[r2SCAN meta-GGA] InGaZnO₄ in the amorphous phase, O atom (of a hydroxyl; neighbours Ga at 2.08 Å (which has 5 O), Zn at 2.11 Å (4 O), In at 2.19 Å (5 O); H at 0.973 Å; 0.97 Å from the defect) at an O vacancy holding two H (charge +2; as one H on metal and a hydroxyl; the missing O was bonded to 2 In and 1 Ga; nearest metals Ga at 1.8 Å, In at 2.1 Å, In at 3.0 Å, Ga at 3.7 Å and Ga at 3.7 Å) (remark: such values missed their lab check; a learned potential made the glass): electric quadrupole coupling constant C_Q of the O-17 nucleus = -5.88 MHz, quadrupole asymmetry parameter η = 0.49
[LAK on r2SCAN geometries] amorphous indium zinc oxide with an atomic In:Zn ratio of 1:3, Zn atom (neighbours O at 1.91 and 1.94 Å; H at 1.67 and 1.70 Å; nearest metal Zn at 2.79 Å; 1.67 Å from the defect) at an O vacancy holding two H (charge +1; as two H on metals; the missing O was bonded to 4 Zn; nearest metals Zn at 1.7 Å, Zn at 2.0 Å, Zn at 2.5 Å, Zn at 3.2 Å and Zn at 3.5 Å) (remark: a learned potential made the glass; the structure isn't a minimum in HSE06; this form is never the stable one in HSE06): s-channel spin population in the atom's projector augmented-wave sphere = 0.000 electrons, p-orbital spin population in the atom's PAW sphere = 0.026 electrons, nd↑ − nd↓ in the atom's PAW sphere = 0.030 electrons
[r2SCAN ΔSCF on r2SCAN+rVV10 geometries] clean Mo(110) surface, Ta atom (bonded to 5 N, and to 4 Mo of the surface) of intact adsorbed Ta(NMe2)5, adsorbate coverage of 0.89 per nm² (remark: not checked against measurements; partly dissociated, with a bond stretched by over 18%; at best metastable, as a reacted form is lower; less sure for a transition metal in a compound): core-level Ta 4f7/2 binding-energy shift (relative to Ta bonded to 5 N in gaseous Ta(NMe2)5, after adding the adsorbate-free surface's work function) = -0.91 eV, initial-state part of the Ta 4f7/2 shift (relative to Ta bonded to 5 N in gaseous Ta(NMe2)5, after adding the adsorbate-free surface's work function) = 1.72 eV, final-state (screening) part of the Ta 4f7/2 shift (relative to Ta bonded to 5 N in gaseous Ta(NMe2)5, after adding the adsorbate-free surface's work function) = -2.63 eV
[PBE0-D3(BJ)] gaseous SeI2: central-atom-to-ligand Se-I distance = 2.501 Å, IAO atomic charge at the Se centre = 0.00 e, net Bader charge on the Se center = 0.03 e